Q: What does PBEsol ΔSCF on r²SCAN+rVV10 geometries give for a C atom (in C2H5O2; bonded to H, 2 O and C) of reacted acetic acid (turned into C2H5O2 (with H from the slab, on Si)) on α-cristobalite SiO2(101) with 4.9 Si-H groups per nm² (adsorbed at an areal density of 0.61/nm²) (remark: its lab check passed, but had no case like this; other products may be lower)?
A: The EB(C 1s) (adsorbate-free surface E_vac = 0, calibrated to one experimental line) is 293.49 eV.

Q: What does HSE06 ΔSCF on r²SCAN+rVV10 geometries give for a C atom (in C5H12CuSi; bonded to 3 H and Si; one of 3 alike) of the adsorbed product of the step O-H* + Cu(hfac)(vtms) → O-Cu(vtms)* + Hhfac (vtms = vinyltrimethylsilane) on hydroxylated monoclinic HfO2(-111) surface (2.3 terminal OH/nm², 2.3 bridging OH/nm²) (adsorbed at an areal density of 0.76/nm²) (remark: its lab check passed, but had no case like this; the product may have lower forms)?
A: The EB(C 1s) (adsorbate-free surface E_vac = 0, calibrated to one experimental line) is 289.51 eV.